compound, symmetry, system, functional, remark, isotropic ⁸⁹Y hyperfine coupling a [MHz], axial ⁸⁹Y hyperfine coupling b (A∥ = a + 2b) [MHz]
cubic Y₂O₃, Ia-3, "Cu-for-Y substitution (CuY), charge -1, spin 1/2, on the Y site with 6 O at a mean 2.28 Å, about C1 symmetry, nucleus: Y with 6 O at 2.24 to 2.37 Å, 4.06 Å from the atom with the most spin", PBEsol on HSE06 geometries, hardly checked against measurements for such a metal; the isotropic part lacks core polarization, -1.75, -0.39